Calculated properties

DFT (r2SCAN) run on O3 Se1 Zn1 (space group P21/c), at 300 kelvin finished: median vg of heat-carrying phonons along the direction of lowest κ = 1.3 km/s, median heat-carrier lifetime in the least thermally conductive direction = 13 ps
r²SCAN + spin-orbit coupling run on Ba2 La1 O6 Ta1 (space group R-3), valence-band holes finished: Seebeck coefficient S at T = 900 K and doping concentration 1e+18 cm⁻³ = 891 μV K⁻¹, Seebeck coefficient S at T = 900 K and doping concentration 1e+19 cm⁻³ = 693 μV K⁻¹, Seebeck coefficient S at T = 900 K and doping concentration 1e+20 cm⁻³ = 495 μV K⁻¹, Seebeck coefficient S at T = 900 K and doping concentration 1e+21 cm⁻³ = 297 μV K⁻¹